Computed values

formula, space group, system, method, "HSE06 min(CBO, VBO) vs. GaAs [eV]"
orthorhombic thulium chromium oxide TmCrO3, Pnma, (121) surface, "band alignment (HSE06, as a correction to r²SCAN+U+rVV10)", 1.40